Calculated properties

Pb₂Sn₂SeS₃ (Fmm2)
functional: LDA
cell volume per atom: 24.8 Å³/atom

In₄Te₂SeS (Pm), freestanding sheet, number of layers: 2
functional: PET-OMat-S+D3(BJ) (machine-learned potential)
cleavage energy Ecl: 0.31 J/m²